Computed values

Within HSE06 on r2SCAN geometries, an In atom (bonded to 5 O; 3.92 Å from the defect) at an O vacancy holding one H (charge -1; as H on metal; the missing O was bonded to 2 In and 1 Zn; nearest metals In at 1.6 Å, In at 1.8 Å, Zn at 2.3 Å, In at 3.2 Å and In at 3.3 Å) in amorphous In-Zn-O with In:Zn = 1:1 (remark: such values missed their lab check, which had only other elements; a learned potential made the glass; the structure isn't a minimum in HSE06; it may ionize in a larger cell; metals trap two of the electrons, and in HSE06 such forms are almost never as stable as charge +1) is found to have a quadrupole coupling C_Q of ¹¹⁵In of -214 MHz.